Simulation summary

monoclinic Ni2Pt6GeSi3 (No. 6) was studied in GGA-PBE (remark: doubtful: the cell and its end members may not have kept one structure), where its Ni8GeSi3–Pt8GeSi3 mixing energy (Pm endmembers as reference) equals 11.08 meV per atom.